DFT results

PET-OMAD-S (machine-learned potential) predicts that Ba1 Ga5 Sc4 (P4/mmm, tetragonal) has a V/N of 20.3 Å³ per atom.
LDA gives Co5Pb (Cmmm) a V/N of 11.8 Å³ per atom.
HSE06 predicts that Ag1 Hg1 K1 S2 (C2/m, monoclinic) ((010) biaxial strain, ε = -3%) has a length of lattice vector a of 15.36 Å, a cell parameter along the b axis of 4.246 Å, a unit-cell edge length c of 8.615 Å, a volumetric mass density of 5.105 g cm⁻³, an average nearest-neighbor distance of 2.607 Å and a shortest bond length from Hg to its first coordination sphere of 2.435 Å.
BEEF-vdW predicts that Co1 Ga2 O6 (Pnnm, orthorhombic) (spin-unpolarized) (remark: doubtful: it includes the strain energy of another functional's geometry) has a total energy with respect to the ferromagnetically initialised solution of 420.3 meV per Co atom.